Calculated properties

According to r²SCAN, Zr2GaC (space group R3m) has a reflectivity at 450 nm of 43 %, a reflectivity at 550 nm of 42 %, a reflectivity at 633 nm of 44 % and a reflectivity at 650 nm of 45 %.
At the r2SCAN+rVV10 level, Y4Bi3As (space group Cmmm) shows a reflectivity at 450 nm of 39 %, a reflectivity at 550 nm of 38 %, a reflectivity at 633 nm of 39 % and a reflectivity at 650 nm of 39 %.
At the r²SCAN level, BaCaFeN2 (space group C2/m) shows an electron DOS mass m_de of 5.2 m0, an effective density of states for electrons at room temperature of 3e+20 per cm³, a spacing of the two lowest conduction bands in the spin channel of the CBM of 0.00 eV, an effective mass of holes of 7.0 m0, a hole DOS mass m_dh of 9.4 m0 and an effective density of states for holes at room temperature of 7.2e+20 per cm³.
At the r²SCAN level, Ca5Mg2Ni2 (space group Cmce) shows a hyperbolic bandwidth of 0.00 eV and a mean ε2 over 800–2500 nm (interband only, no Drude term) of 37.
At the r2SCAN shifted to the HSE06 gap level, zirconium(IV) oxide (ZrO2) (space group C2/m) shows a long-wavelength refractive index of 1.93, an electronic dielectric constant of 3.73, an optical constant n at 589 nm of 1.97, a birefringence Δn at long wavelengths of 0.071, a birefringence at 589 nm of 0.076 and an Abbe number of 39. Measurements on ZrO2 (baddeleyite, P21/c) find a size of the birefringence of 0.07 (greatest minus least index). Measurements on ZrO2 (phase not stated) find a refractive index of 2.2 (mean index) and an electronic permittivity of 4.8 (from refractive index squared).
At the r²SCAN level, VCoNiIr (space group Pmmm) shows a N(E_F) including spin-orbit coupling of 0.46 per eV per atom and an E_coh with spin-orbit coupling of 5.35 eV per atom.
According to r²SCAN, BaAlSiH (space group P3m1) has a m* of holes parallel to the (001) plane of 0.67 m0 and a c-axis hole mass m_h,c of 1.4 m0.
According to r²SCAN, Ti3Pd2 (space group P4/mmm) has a calculated band gap E_g of 0.00 eV.
According to r2SCAN+rVV10, FrRbCu2Po2 (space group Cm) has a 4p-projected electron count per Rb site in the occupied bands of 6.0, a DOS-weighted average of E − E_VBM over occupied Rb 4p states of -12.95 eV, a 3d-projected electron count per Cu site in the occupied bands of 9.8, a DOS-weighted average of E − E_VBM over occupied Cu 3d states of -2.92 eV, a 6p-projected electron count per Po site in the occupied bands of 5.0 and a DOS-weighted average of E − E_VBM over occupied Po 6p states of -2.99 eV.
At the r²SCAN level, RhPt8Ga6 (space group R-3) shows a formation energy from the elements of -0.57 eV per atom.
According to r2SCAN+U+rVV10, Rb3Hg2MnCl9 (space group P-3m1) has an electron effective mass in the ab plane of 0.23 m0 and an electron effective mass m_e* along the c direction of 0.28 m0.
According to r²SCAN, TiPtAl (space group P6_3/mmc) has a titanium 3d density of states at the Fermi energy per eV per titanium atom of 0.66, a platinum 5d density of states at the Fermi energy per eV per platinum atom of 0.16 and an aluminum 3p density of states at the Fermi energy per eV per aluminum atom of 0.14.
At the HSE level, K3NaMn2Cl9 (space group P-3m1) shows a calculated E_g (one spin channel) of 5.21 eV.
According to r²SCAN, Y2Co2In2C (space group C2/m) (remark: With all its spins parallel, the crystal lies 43 meV per spin above this order in r2SCAN, which is far less than in the model. So its spins don't follow the model, and none of these values can be relied on) has a mean Co spin magnetic moment including the spin polarization it induces of 0.99 μB.
At the r2SCAN+U level, MnPuO4(OH)2 (space group Cm) shows a main component V_zz of the EFG tensor at Mn of 4.85 ×10²¹ V/m², a η of the EFG at Mn of 0.08, a magnitude of e²qQ/h at the Mn site of 38.7 MHz, a Mn NQR frequency ν_NQR (highest line) of 11.6 MHz, a main component V_zz of the EFG tensor at H of 2.60 ×10²¹ V/m² and a η of the EFG at H of 0.18.
According to r²SCAN, K2MgNpO6 (space group Fm-3m) has a formation energy from the elements of -2.38 eV per atom.
According to r²SCAN, ScNbNi4Al2 (space group P4/mmm) has a bulk elastic modulus of 163 GPa.
At the r2SCAN+U level, MgMn(CO3)2 (space group R-3) shows a bulk-to-shear modulus ratio of 1.97, a longitudinal speed of sound of 7.54 km s⁻¹, a shear sound velocity of 4.15 km s⁻¹, an average elastic wave velocity v_m of 4.63 km s⁻¹, a Θ_D of 644 K and a minimum lattice thermal conductivity of 1.9 W/(m K).
According to r2SCAN+U, MnCr2TiO6 (space group R3) has a formation energy from the elements of -2.58 eV per atom.
At the r2SCAN+U+rVV10 level, Rb3Mo2Br9 (space group P6_3/mmc) shows an electron DOS mass m_de of 3.2 m0, an effective density of states for electrons at room temperature of 1.5e+20 per cm³, a spacing of the two lowest conduction bands in the spin channel of the CBM of 0.00 eV, an effective mass of holes of 5.0 m0, a hole DOS mass m_dh of 7.0 m0 and an effective density of states for holes at room temperature of 4.6e+20 per cm³.
At the r2SCAN+SOC level, La2CuP2O (space group C2/m) shows a VB spin splitting of 0.00 meV, a k-linear spin-splitting coefficient of the valence band of 0.00 eV Å, a conduction-electron spin splitting of 0.00 meV and a coefficient α of the linear-in-k spin splitting in the conduction band of 0.00 eV Å.
According to HSE, CdNiPuO6 (space group C2/c) has a calculated band gap E_g of 2.43 eV.
At the r²SCAN level, ZrMn6Ga2Sn4 (space group P6/mmm) shows a N(E_F) including spin-orbit coupling of 0.56 per eV per atom.
At the r²SCAN level, Zr2BiSb2 (space group P4/mbm) shows a N(E_F) including spin-orbit coupling of 0.58 per eV per atom.